| Crystal | Case | Theory | Remark | avg. bond length (stretching bonds) [angstrom] |
|---|---|---|---|---|
| amorphous SiO₂ with a surface OH density of 4.1 nm⁻² | band of the antisymmetric N-C stretch of CH3 bonded to N (mixed with the skeletal bend at Si bonded to C, two N and O; rock of CH3 bonded to N; one mode per cell) at the reacting site after the step O-H* + SiMe2(NMe2)2 → O-SiMe(NMe2)2* + CH4, in-plane cell area of 1.5 nm² | rev-vdW-DF2 | one small patch, and a learned potential made the glass; the product may have lower forms | 1.457 |
| Si(100)-(2×1)-H phase with all dimers doubly occupied as H–Si–Si–H | band of the Si-H stretch of SiH bonded to three Si (one mode per cell) at the reacting site before the step Si-H* + Si(nPr)(OMe)3 → Si-Si(nPr)(OMe)2* + MeOH, in-plane cell area of 1.2 nm² | GGA-PBEsol | - | 1.506 |